First-principles data

According to PET-OMat-S (machine-learned potential), monoclinic Zr2Ti2C3 (zirconium titanium carbide) (C2/m, #12) has a compression modulus of 167 GPa.

According to PET-OMat-S (machine-learned potential), Ti5Co6Zn (Immm) has a compression modulus of 153 GPa.

According to DFT (PBEsol), rhombohedral Ba1 Mg1 O8 Se2 (R-3, #148) has a compression modulus of 50 GPa.

At the PET-OMat-S (machine-learned potential) level, rhombohedral La2YB6 (lanthanum yttrium boride) (R-3m, #166) shows a compression modulus of 115 GPa.

At the DFT (PBEsol) level, tetragonal MgCu2TiS4 (magnesium copper titanium sulfide) (I-4, #82) shows a compression modulus of 81 GPa.

At the DFT (PBEsol) level, tetragonal TaNb2Ge2 (tantalum niobium germanide) (P4/mbm, #127) shows a compression modulus of 198 GPa.

According to Stillinger-Weber (force field), tetragonal Cd1 S1 Te2 Zn2 (I-4m2, #119) has a compression modulus of 63 GPa.

At the DFT (r2SCAN) level, orthorhombic La2NiN2 (lanthanum nickel nitride) (Fmmm, #69) shows a compression modulus of 118 GPa.